1. CsMg₆Al₅Te₁₄ (space group P1): HSE06 hybrid DFT theoretical smallest direct band-gap energy Eg,dir 3.01 eV